| compound | case | functional | remark | result |
|---|---|---|---|---|
| bare wurtzite ZnO(10-10) | ordered monolayer of the thiol C8H18S (R-SH → RS* + H*, R = octyl, H* on a surface anion), 2.98 molecules per nm², 1 per cell | rev-vdW-DF2 | - | n(gauche) for the tail bonds 0 per cell; number of adsorbate–surface bonds averaged over the molecules 2 per molecule; average S–Zn bond length (molecule–surface) 2.42 angstrom |
| bare W(110) surface | Mo(CO)6 adsorbed on a full inhibitor layer of 1,3-dimethylimidazol-2-ylidene (bound by IMe → C5H7N2* + ½ H2; 3.4 per nm²), in-plane cell area 1.48 nm² | optB88-vdW//r2SCAN+rVV10 | not checked against measurements | molecular adsorption energy (negative if bound) -0.69 eV |
| carbon-depositing step CCHCCHCHCC* → CHCCHCHCC* + C* on the (10-11) face of ruthenium | - | rev-vdW-DF2 | - | r‡(C–C), breaking bond 1.79 angstrom; absolute value of the transition-state imaginary frequency, frozen slab 295 cm⁻¹; Bader charge on the adsorbate in the transition state (net) -1.73 e; ΔE_ZPE‡ for the forward reaction -0.09 eV |
| gaseous Si(NMe2)2(OEt) | name: bis(dimethylamido)(ethoxo)silicon | binary-encounter-Bethe (BEB) theory on Hartree-Fock orbitals with an ωB97M-V threshold | not checked against measurements | Maxwellian EII rate coefficient at kT_e = 2 eV 9.5e-16 m³/s; Maxwellian EII rate coefficient at kT_e = 3 eV 5.6e-15 m³/s; Maxwellian EII rate coefficient at kT_e = 5 eV 3.2e-14 m³/s; Maxwellian EII rate coefficient at kT_e = 10 eV 1.6e-13 m³/s |